Simulation summary

DFT (r2SCAN) run on HfNi4Cu [F-43m], using the TaNi4Cu cell parameters finished: avg. NN distance rNN = 2.438 Å, ⟨dNN⟩ (Hf site, 16-fold coordination) = 2.748 Å
DFT (PBEsol) run on Sn5S2Se2Te [R3m], +1.2% biaxial strain in the (10-10) plane finished: frequency of the lowest Γ-point optical mode (negative values denote imaginary frequencies) = -27.92 1/cm